Fm-3m Pt(100) on Pnma Sb2S3(100), fit 2; r2SCAN+rVV10; shortest nearest-neighbour distance across the interface: 2.24 angstrom; interfacial dipole shift: 0.570 eV
P6/mmm YB2(11-20) on Pbca PdSe2(001); r2SCAN+rVV10; shortest nearest-neighbour distance across the interface: 2.03 angstrom; interfacial dipole shift: -1.80 eV
fcc Au(100) on monoclinic HfO2(11-1); r2SCAN+rVV10; shortest nearest-neighbour distance across the interface: 2.19 angstrom; interfacial dipole shift: 0.442 eV
cubic TaC(100) on cubic Si(100); r2SCAN+rVV10; shortest nearest-neighbour distance across the interface: 1.88 angstrom; interfacial dipole shift: -1.30 eV
Cmcm ZrSi2(001) on R-3 ZnPtF6(01-12); r2SCAN+rVV10; shortest nearest-neighbour distance across the interface: 1.60 angstrom; interfacial dipole shift: -3.27 eV
I4/mmm MoSi2(101) on I4/mmm Bi2O2Te(101); r2SCAN+rVV10; shortest nearest-neighbour distance across the interface: 1.64 angstrom; interfacial dipole shift: 1.88 eV
thortveitite-type Lu2Si2O7(110) on cubic Si(111); r2SCAN+rVV10; shortest nearest-neighbour distance across the interface: 1.79 angstrom
I-4 Ni3P(110) on P-3m1 Ag2BaS2(10-11), fit 2; r2SCAN+rVV10; shortest nearest-neighbour distance across the interface: 2.30 angstrom; interfacial dipole shift: 1.53 eV
face-centered cubic Ag(111) on rhombohedral B(10-11); r2SCAN+rVV10; shortest nearest-neighbour distance across the interface: 2.30 angstrom; interfacial dipole shift: -0.391 eV
β-MoTe2(001) on cubic PbSe(100); r2SCAN+rVV10; shortest nearest-neighbour distance across the interface: 3.59 angstrom; interfacial dipole shift: 0.202 eV
MAX-phase Ti2AlN(0001) on cubic SnF3(100), fit 2; r2SCAN+rVV10; shortest nearest-neighbour distance across the interface: 1.97 angstrom; interfacial dipole shift: -0.185 eV
C2/c Cu6Sn5(100) on Fm-3m PbS(110); r2SCAN+rVV10; shortest nearest-neighbour distance across the interface: 2.27 angstrom; interfacial dipole shift: 0.591 eV